DFT results

Within HSE06 + Boltzmann transport with a constant mean free path, YMg4Cu in Cmmm (r2SCAN structure, axes c < a < b) (remark: not checked against measurements) is found to have a transverse orbital magnetoresistance Δρ/ρ (averaged over three axes, with field times mean free path at 100 T nm) of 8.3 %, a transverse orbital magnetoresistance Δρ/ρ (averaged over three axes, with field times mean free path at 1000 T nm) of 110 %, a longitudinal orbital magnetoresistance Δρ/ρ (averaged over three axes, with field times mean free path at 100 T nm) of 4.3 % and a longitudinal orbital magnetoresistance Δρ/ρ (averaged over three axes, with field times mean free path at 1000 T nm) of 38 %. Within PBE0-D3(BJ)/SMD//B3LYP-D4 with no outer waters, the aqueous conversion of [Cd(C2H4O7P2)(H2O)4]²⁻ (distorted octahedral, singlet, ligand bound by 2 phosphoryl O, protonated at alcohol O) to [Cd(C2H4O7P2)(H2O)3]²⁻ (trigonal bipyramidal, singlet, ligand bound by 2 phosphoryl O, protonated at alcohol O) (balanced by liquid water; ligand, in any protonation state: 1-hydroxyethane-1,1-diphosphonate) (remark: not checked against measurements) is found to have a standard Gibbs energy change at 25 °C of -0.4 kJ/mol. Within r2SCAN meta-GGA, a Zn atom (bonded to 4 O; 2.76 Å from the defect) at interstitial H (charge -1; as a hydroxyl; nearest metals Zn at 2.4 Å, In at 2.6 Å, In at 2.6 Å, Zn at 2.8 Å and In at 3.2 Å) in amorphous InGaZnO4 (remark: not checked against measurements; a learned potential made the glass; it may ionize in a larger cell; metals trap two of the electrons, and in HSE06 such forms are almost never as stable as charge +1; includes a lasting rearrangement of the glass; without the cell's charged background, about 0.2 eV higher per unit of positive charge; with the core hole its sign may differ) is found to have an initial-state Zn 1s binding-energy shift (relative to its element's mean in the defect-free film) of 0.26 eV and an initial-state Zn 1s binding-energy shift (relative to the same atom without the defect) of 0.21 eV. Within RPBE//r2SCAN+rVV10, the etch step (*C)3SiF + H(g) → (*C)2SiHF + *C• (H• breaking the Si-C back bond, from the Si side) on 4H-SiC(0001), with one F on each top Si atom (0.98 nm² cell) (remark: not checked against measurements; on the hexagonally stacked one of this polytype's two terraces) is found to have an adsorption energy before reaction (negative if bound) of 0.03 eV and a reaction energy (from the separated reactants to the product) of 1.16 eV. The band of the O-H stretch of hydrogen-bonded OH bonded to two Al (the 2nd highest in wavenumber of 4 such; 3 modes per cell) at the reacting site before the step O-H* + O-MoF5* → (O)2MoF4* + HF (earlier: MoF6 binds at O-H and loses F as HF) on hydroxylated α-Al2O3(0001) (15.3 bridging OH/nm²) (1.4 nm² cell) was studied in DFT (PBEsol), where its mean length of the stretching bonds equals 0.975 Å. Pca2₁ ZrO2 with La on 6.25% and Nb on 6.25% of the cation sites (stress-free, one quasi-random Zr28La2Nb2O64 cell, uniform polarization reversal with the polar and spacer layers swapping roles) was studied in r2SCAN meta-GGA (remark: the same calculation in r2SCAN+rVV10 missed its lab check; real films switch at far lower fields), where its intrinsic coercive field from the path's steepest slope (forward) equals 5.9 MV/cm and its intrinsic coercive field from the path's steepest slope (backward) equals 7.4 MV/cm. monoclinic ZrO2 (P21/c) (clamped to the polar phase's (101) plane at +3% biaxial strain, in its own lowest orientation) was studied in r2SCAN+rVV10 (remark: not checked against measurements), where its theoretical band gap equals 4.55 eV. the reaction Rh(acac)(cod)* → Rh(CH3C(O)CHC(CH2)O)(cod)* + H* on Rh(111) precovered with 10.2 H per nm² (1.57 nm² cell, acac: acetylacetonate, cod: 1,5-cyclooctadiene) was studied in optB88-vdW//rev-vdW-DF2 (remark: the same calculation in rev-vdW-DF2 missed its lab check on clean surfaces' barriers), where its activation barrier from the adsorbed reactant equals 0.69 eV and its energy of the transition state less that on the clean surface, both relative to the gas equals 0.46 eV. The H_i-H_i complex in beta-silicon nitride (charge -1, spin 1/2, about Cs symmetry, nucleus: Si with 4 N at 1.71 to 1.73 Å, 3.13 Å from the atom with the most spin, mean of 2 alike) was studied in PBEsol on HSE06 geometries (remark: this charge is never the stable one), where its net spin on the atom (in its Voronoi cell) equals 0.025 electrons. Within rev-vdW-DF2//r2SCAN+rVV10, the reaction Al(acac)3* → Al(acac)3(g) at the added Al atom (originally bonded to 5 F) on (01-12) face of α-AlF3 after addition of one AlF3 formula unit (1.92 nm² cell) (remark: not checked against measurements; a state may be metastable; crowded by its periodic images) is found to have a desorption energy of the etch product of 3.12 eV. Within transition-state theory with Eckart tunneling on r2SCAN-D4//ωB97X-D3(BJ), the gas-phase reaction Ru(C2H5)Cp(CO)2 + Si(NH2)4 → Ru(NHSi(NH2)3)Cp(CO)2 + C2H6 (second reactant: a molecular model of an amino group; surface modeled: silicon nitride) (remark: not checked against measurements; another of the model's groups binds in the highest saddle, which may lie too low) is found to have a log10 of the rate constant in cm³ molecule⁻¹ s⁻¹ (100 °C, high-pressure limit) of -35.8, a log10 of the rate constant in cm³ molecule⁻¹ s⁻¹ (200 °C, high-pressure limit) of -31.8, a log10 of the rate constant in cm³ molecule⁻¹ s⁻¹ (300 °C, high-pressure limit) of -29.1 and a log10 of the rate constant in cm³ molecule⁻¹ s⁻¹ (400 °C, high-pressure limit) of -27.2. Within LC-ωPBE, a Ga dangling bond (backed by three N) near the interface of SiO2 on the polar faces of GaN (0.7 Å into the GaN from interface 1, the Ga face, (0001), of GaN against SiO2, total charge 0, reaction: among the atoms of Ga• + HF, a step that breaks N-Ga, Ga-F and O-H and forms Ga-H, Ga-F and Ga-O) (remark: one path at one site in one model; not checked against measurements) is found to have a reaction energy (final less initial state) of 1.29 eV. Within r2SCAN+rVV10, the band of the bend of SiH bonded to three Si (mixed with the symmetric Si-C stretch of CH3 bonded to Si; 3 modes per cell) at the reacting site after the step Si-H* + SiMe3Cl → Si-SiMe3* + HCl on Si(100)-(2×1), with one H on each dimer atom (1.2 nm² cell) (remark: the product may have lower forms) is found to have a harmonic wavenumber of the band's lowest mode of 607 cm-1, a harmonic wavenumber of the band's highest mode of 631 cm-1, a harmonic wavenumber (as seen by a field normal to the surface) of 625 cm-1 and a harmonic wavenumber (as seen by a field parallel to the surface) of 612 cm-1. A pair of nitrogen interstitials in Ir (iridium) in Fm-3m (108-site supercell, 2.71 Å apart, sharing 1 host neighbour, each N beside 4 Ir) was studied in r2SCAN meta-GGA, where its change in the relaxation volume on pairing equals 0.2 Å³, its largest displacement of a host atom equals 0.35 Å, its Bader charge of N equals -0.85 e and its shortest N-Ir distance equals 1.90 Å. the aqueous half-reaction [RuF(OH)3(H2O)2] + e⁻ ⇌ [RuF(OH)3(H2O)2]⁻ was studied in r2SCAN-D4/SMD//B3LYP-D4 with 12 explicit outer waters (remark: the method's mean absolute error on like measurements is 0.30 V), where its standard reduction potential vs SHE equals -0.10 V. Within rev-vdW-DF2, NiBr2 in R-3m (remark: not checked against measurements; open d shells are described poorly without a U) is found to have an energy of formation (from solid Ni and Br₂ gas) of -0.59 eV/atom.